DFT results

With PET-MAD-S 1.6 (machine-learned potential), we obtain for a C(i)^{0} center in ordered W0.5Mo0.5N [P3m1, no. 156] (32-atom simulation cell, with respect to the elemental phases) a defect formation energy of 7.81 eV. With WC, we obtain for a neutral Hg interstitial in HgZn4As3 [P4/mmm] (32-atom cell, from the pure elements) (remark: doubtful: it includes the strain energy of another functional's geometry) a defect formation energy of 1.13 eV. Calculations on a Li(i)^{0} center in Mg5ZnO6 [Cm, no. 8] (36-atom simulation cell, with respect to the elemental phases) with MACE-MPA-0 (machine-learned potential) yield a defect formation energy of 0.49 eV. Calculations on a neutral Al-on-P antisite in AlGa3P4 [P-43m] (32-atom cell, from the pure elements) with PET-OMat-S+D3(BJ) (machine-learned potential) yield a defect formation energy of 3.41 eV. With rSCAN, we obtain for a P(As)^{0} center (next to 4 In) in ordered In0.6Al0.4P0.2As0.8 [Cm, no. 8] (30-atom simulation cell, with respect to the elemental phases) (remark: doubtful: it includes the strain energy of another functional's geometry) a defect formation energy of -0.07 eV. Calculations on a neutral P interstitial in In2GaP3 [P3m1] (24-atom cell, from the pure elements) with DFT-LDA (remark: doubtful: it includes the strain energy of another functional's geometry) yield a defect formation energy of 2.46 eV. Calculations on a Hf(Li)^{0} center in LiHf2Rh4In [R-3m, no. 166] (32-atom simulation cell, with respect to the elemental phases) with RPBE (remark: doubtful: it includes the strain energy of another functional's geometry) yield a defect formation energy of 0.27 eV. With optB88-vdW, we obtain for a Vac(Si)^{0} center (site 3 of 3) in NbSi3C4 [P3m1, no. 156] (32-atom simulation cell, with respect to the elemental phases) (remark: doubtful: it includes the strain energy of another functional's geometry) a defect formation energy of 5.70 eV. Calculations on a Vac(Sc)^{0} center (site 2 of 3) in Sc3In3AlN7 [Cm, no. 8] (28-atom simulation cell, with respect to the elemental phases) with DFT (r2SCAN) (remark: doubtful: it includes the strain energy of another functional's geometry) yield a defect formation energy of 9.49 eV. With SevenNet-0+D3(BJ) (machine-learned potential), we obtain for a Vac(Sc)^{0} center (site 1 of 2) in Sc2GaAl3N6 [Cm, no. 8] (36-atom simulation cell, with respect to the elemental phases) a defect formation energy of 9.51 eV. With PET-OMat-S (machine-learned potential), we obtain for a Vac(Si)^{0} center (site 5 of 5) in SnSi5 [P31m, no. 157] (36-atom supercell, Si-rich conditions) a defect formation energy of 3.51 eV. With PBE+D3(BJ), we obtain for a Vac(Mo)^{0} center (site 3 of 3) in TaMo3S8 [Pmm2, no. 25] (24-atom simulation cell, with respect to the elemental phases) a defect formation energy of 5.59 eV.